DFT results

HfB2 in P6/mmm, C trapped at a vacancy of Hf, C next to 3 B, host B displaced off the lattice sites, including the vacancy's formation, C taken from diamond, removed Hf referred to the pure element by r2SCAN+rVV10 on rescaled r2SCAN geometries (remark: not checked against measurements) -> dissolution energy neglecting zero-point vibrations 8.91 eV
amorphous mixed oxide of indium, gallium and zinc in the atomic proportions 3:1:1, O atom (bonded to 2 In and 1 Zn; to 2 In and 2 Zn without the defect; 3.19 Å from the defect) at an O vacancy (charge +2; the missing O was bonded to 2 In and 2 Zn; nearest metals Zn at 2.1 Å, In at 2.2 Å, In at 2.4 Å, Zn at 3.1 Å and In at 3.8 Å) by HSE06 on r2SCAN geometries (remark: such values missed their lab check; a learned potential made the glass) -> C_Q(¹⁷O) 4.44 MHz
the gas-phase ligand exchange Ni(CH2CHCH2)Cp + BCl3 → NiCpCl + BCl2CH2CHCH2 by transition-state theory with Eckart tunneling on ωB97M-V//ωB97X-D3(BJ) (remark: not checked against measurements; spin-contaminated; needs a change of spin, so may be far slower) -> log10 of the singlet-channel reaction efficiency k/k_coll at 100 °C in the high-pressure limit -10.4, log10 of the singlet-channel reaction efficiency k/k_coll at 200 °C in the high-pressure limit -9.4, log10 of the singlet-channel reaction efficiency k/k_coll at 300 °C in the high-pressure limit -8.8, log10 of the singlet-channel reaction efficiency k/k_coll at 400 °C in the high-pressure limit -8.3
H diffusion along the coincidence-site-lattice interface between Rh(111) and N-terminated WC-structured TaN(0001), 16:13 surface unit cells, twist angle 13.9°, in-plane strain in TaN of 1.5% and 1.5% by RPBE (remark: the same calculation in r2SCAN missed its lab check; an idealized interface) -> segregation energy, E_seg, with respect to the most stable bulk site in Rh (negative for attraction) -0.26 eV
H-passivated Si(100)-2×1 surface made up of H–Si–Si–H dimers, band of the skeletal bend at N bonded to two C and Hf (mixed with the skeletal bend at Hf bonded to three N and Si; the 3rd highest in wavenumber of 3 such; 2 modes per cell) at the reacting site after the step Si-H* + Hf(NEt2)4 → Si-Hf(NEt2)3* + HNEt2, 1.2 nm² per periodic cell by r2SCAN+rVV10 (remark: not checked against measurements; the product may have lower forms) -> infrared intensity per cell for polarization perpendicular to the surface 2.9 km/mol
an extra K atom in amorphous Ru37Ta37N26, relaxed from the largest voids, mean over sites by DFT-r2SCAN (remark: a learned potential made the glass) -> Bader charge of K at the saddle point of the lowest-barrier hop 0.66 e, volume enclosed by the zero-flux surfaces around K at the lowest-barrier hop's saddle point 14.5 Å³, magnetic moment of K at the saddle point of the jump with the lowest migration barrier 0 μB, nearest-neighbour distance of K at the saddle point of the lowest-barrier hop 2.45 Å
gas-phase ligand exchange between AlH2F and SiH4 to form AlH3 and SiH3F by transition-state theory with Eckart tunneling on r2SCAN-D4//ωB97X-D3(BJ) (remark: not checked against measurements) -> log₁₀ of the rate coefficient in cm³ molecule⁻¹ s⁻¹ at 100 °C in the high-pressure limit -19.5, log₁₀ of the rate coefficient in cm³ molecule⁻¹ s⁻¹ at 200 °C in the high-pressure limit -18.0, log₁₀ of the rate coefficient in cm³ molecule⁻¹ s⁻¹ at 300 °C in the high-pressure limit -17.0, log₁₀ of the rate coefficient in cm³ molecule⁻¹ s⁻¹ at 400 °C in the high-pressure limit -16.3
gas-phase dissociative electron attachment e⁻ + AsMe2(OiPr) → AsMe2⁻ + OiPr by r2SCAN-D4//ωB97X-D3(BJ) (remark: not checked against measurements) -> Eth (thermochemical, 0 K) 2.35 eV
bare Cu(100) slab, Cl atom (bonded to 4 Cu of the surface) of reacted SiHCl3 (split into Cl2HSi (on Cu) and Cl (on Cu)), θ = 0.99 nm⁻² by RPBE ΔSCF on r2SCAN+rVV10 geometries (remark: not checked against measurements; other products may be lower) -> Cl 2p3/2 binding energy shift relative to Cl bonded to Si in gas-phase SiHCl3 (work function of the adsorbate-free surface added) -3.47 eV
vanadium nitride V2N in P-31m, F interstitial migration by DFT-r2SCAN (remark: not checked against measurements; reaching this path from the most stable site may cost more) -> diffusion barrier in the (001) plane without zero-point correction 0.72 eV, Em in the (001) plane (incl. ZPE) 0.72 eV
reconstructed bare β-Si3N4(0001), one impact of a neutral 15 eV Ar atom, 0° incidence, targeted 0.1 Å from the highest atom, which is N, passing 0.10 Å from N level with the top and 1.47 Å from Si 0.6 Å under the top, 0 K slab, when the force on the projectile peaks by r2SCAN+rVV10 on r2SCAN geometries (remark: not checked against measurements; one trajectory, not a mean) -> potential energy with respect to the substrate at rest and the projectile at infinite separation 5.86 eV
dangling bond of Ge3≡Ge• type near the Ge(001)/SiO2 interface, 1.1 Å into the Ge from interface 2, total charge 0, reaction: Ge-H → bare Ge + H in a nearby bond by RPBE + transition-state theory with a kT/h prefactor (remark: one path at one site in one model; not checked against measurements) -> log10 kf (kf in s⁻¹, ZPE-corrected) at 125 °C -6.2, log10 kf (kf in s⁻¹, ZPE-corrected) at 400 °C 1.8
a-InGaO (In:Ga = 3:1), O atom (bonded to 3 In and 1 Ga at 1.94 to 2.29 Å), melt-quench model no. 6, without defects by r2SCAN with semicore states (remark: such values missed their lab check; a learned potential made the glass) -> C_Q(¹⁷O) -1.59 MHz
a-InGaO (In:Ga = 1:2), O atom (bonded to 1 In and 2 Ga at 1.77 to 2.08 Å), melt-quench model no. 5, without defects by r2SCAN with semicore states (remark: such values missed their lab check; a learned potential made the glass) -> C_Q(¹⁷O) 4.35 MHz
α-GaN, substitutional Sb on the Ga site, defect charge of +2 by r2SCAN + T-matrix (remark: not checked against measurements; the defect's scattering is probably a little low; a charged defect's resonance can depend on the cell's size) -> ν_res, lowest resonant scattering frequency of phonons, sharp or broad, from phase shifts 4.2 THz
atomic P on the Si/Ti-terminated C54-TiSi2(131) surface, axes a < b < c, 1.4 P atoms/nm², most stable site by rev-vdW-DF2 -> wavenumber ν̃ of the lowest of three localised phosphorus vibrations in a static lattice 139 cm^-1, P vib. freq. (fixed host, 2nd highest of 3 modes) 205 cm^-1, largest of the three phosphorus vibration frequencies in the rigid-lattice approximation 296 cm^-1